First-principles data

crystal  symmetry  functional  result
ThScZn2Ga2  P-3m1  r2SCAN  density of states at the Fermi level with spin-orbit coupling 0.44 per eV per atom
FeCoRhPt  I-4m2  r2SCAN  density of states at the Fermi level with spin-orbit coupling 0.57 per eV per atom; cohesive energy with SOC 5.08 eV per atom
Ba3PdI2  Immm  r2SCAN+rVV10  density of states at the Fermi level with spin-orbit coupling 0.44 per eV per atom
Tl2AgCu2Br6  C2/m  r2SCAN+rVV10  density of states at the Fermi level with spin-orbit coupling 0.29 per eV per atom